## (Zn, Hf) co-doped layered hexagonal Al$_{0.75}$Sc$_{0.25}$N with 4.17% Zn and 4.17% Hf on the cation sites, layers held flat, cell and ions relaxed to zero stress, single Al$_{32}$Sc$_{12}$Hf$_{2}$Zn$_{2}$N$_{48}$ SQS cell
HSE06 on r²SCAN+rVV10 geometries results
remark: not checked against measurements
highest filled level relative to the wurtzite phase's (aligned at the anions): 0.88 eV
lowest empty level relative to the wurtzite phase's (aligned at the anions): -0.24 eV

## zinc blende Zn0.67Mg0.33O with In on 4.17% of the cation sites and compensating vacancies on 2.08% of the cation sites, stress-free, one quasi-random Zn29Mg16In2O48 cell
HSE06 on r²SCAN+rVV10 geometries results
remark: not checked against measurements
highest filled level relative to the wurtzite phase's (aligned at the anions): 0.02 eV
lowest empty level relative to the wurtzite phase's (aligned at the anions): -0.17 eV

## Ca-substituted ZnS in the rocksalt structure (Ca cation-site fraction 41.7%), cell and ions relaxed to zero stress, single Zn$_{28}$Ca$_{20}$S$_{48}$ SQS cell
HSE06 on r²SCAN+rVV10 geometries results
remark: not checked against measurements
highest filled level relative to the wurtzite phase's (aligned at the anions): 0.14 eV
lowest empty level relative to the wurtzite phase's (aligned at the anions): -0.04 eV

## layered hexagonal (held flat) ZnS with Cd on 8.33% of the cation sites, stress-free, one quasi-random Zn44Cd4S48 cell
HSE06 on r²SCAN+rVV10 geometries results
remark: not checked against measurements
highest filled level relative to the wurtzite phase's (aligned at the anions): 0.05 eV
lowest empty level relative to the wurtzite phase's (aligned at the anions): -0.71 eV

## layered hexagonal Al$_{0.67}$Sc$_{0.33}$N (flatness imposed) with an P content of 4.17% on the anion sublattice, cell and ions relaxed to zero stress, single Al$_{32}$Sc$_{16}$P$_{2}$N$_{46}$ SQS cell
HSE06 on r²SCAN+rVV10 geometries results
remark: not checked against measurements
highest filled level relative to the wurtzite phase's (aligned at the anions): 0.53 eV
lowest empty level relative to the wurtzite phase's (aligned at the anions): -0.27 eV

## zinc blende Al0.75Sc0.25N with Ca on 2.08% of the cation sites and Si on 2.08% of the cation sites, stress-free, one quasi-random Al34Sc12SiCaN48 cell
HSE06 on r²SCAN+rVV10 geometries results
remark: not checked against measurements
highest filled level relative to the wurtzite phase's (aligned at the anions): 0.31 eV
lowest empty level relative to the wurtzite phase's (aligned at the anions): -0.86 eV

## zinc-blende-type Zn$_{0.67}$Mg$_{0.33}$O alloyed with Sc, with cation-site fractions of 12.5% Sc and 6.25% compensating vacancies, cell and ions relaxed to zero stress, single Zn$_{23}$Mg$_{16}$Sc$_{6}$O$_{48}$ SQS cell
HSE06 on r²SCAN+rVV10 geometries results
remark: not checked against measurements
highest filled level relative to the wurtzite phase's (aligned at the anions): -0.38 eV
lowest empty level relative to the wurtzite phase's (aligned at the anions): -0.14 eV

## layered hexagonal (held flat) AlN with Zn on 12.5% of the cation sites and Sn on 12.5% of the cation sites, stress-free, one quasi-random Al36Zn6Sn6N48 cell
HSE06 on r²SCAN+rVV10 geometries results
remark: not checked against measurements
highest filled level relative to the wurtzite phase's (aligned at the anions): 0.89 eV
lowest empty level relative to the wurtzite phase's (aligned at the anions): 0.53 eV

## rs-GaN with 25 cation% Zn and 25 cation% Ge, cell and ions relaxed to zero stress, single Ga$_{24}$Zn$_{12}$Ge$_{12}$N$_{48}$ SQS cell
HSE06 on r²SCAN+rVV10 geometries results
remark: not checked against measurements
highest filled level relative to the wurtzite phase's (aligned at the anions): -0.36 eV
lowest empty level relative to the wurtzite phase's (aligned at the anions): -0.78 eV

## layered hexagonal (held flat) GaN with Mg on 4.17% of the cation sites and Ge on 4.17% of the cation sites, stress-free, one quasi-random Ga44Mg2Ge2N48 cell
HSE06 on r²SCAN+rVV10 geometries results
remark: not checked against measurements
highest filled level relative to the wurtzite phase's (aligned at the anions): 0.49 eV
lowest empty level relative to the wurtzite phase's (aligned at the anions): -0.04 eV

## layered hexagonal phase of ZnS with a cadmium cation fraction of 41.7%, constrained to stay flat, cell and ions relaxed to zero stress, single Zn$_{28}$Cd$_{20}$S$_{48}$ SQS cell
HSE06 on r²SCAN+rVV10 geometries results
remark: not checked against measurements
highest filled level relative to the wurtzite phase's (aligned at the anions): -0.08 eV
lowest empty level relative to the wurtzite phase's (aligned at the anions): -0.35 eV

## Mg+Sn co-substituted GaN in the zinc blende structure (cation site fractions: Mg 12.5%, Sn 12.5%), cell and ions relaxed to zero stress, single Ga$_{36}$Mg$_{6}$Sn$_{6}$N$_{48}$ SQS cell
HSE06 on r²SCAN+rVV10 geometries results
remark: not checked against measurements
highest filled level relative to the wurtzite phase's (aligned at the anions): -0.20 eV
lowest empty level relative to the wurtzite phase's (aligned at the anions): -0.01 eV